Computed values

V3W5Cu2 in P4mm was studied in r2SCAN, where its density equals 14.06 g/cm³, its cohesive energy equals 6.08 eV/atom and its states at Fermi level equals 0.637 per eV per atom.
Within r2SCAN+rVV10, Ta2Se5 in C2/m is found to have a density of 8.30 g/cm³, an energy above competing phases of 28 meV/atom and a cohesive energy of 5.12 eV/atom.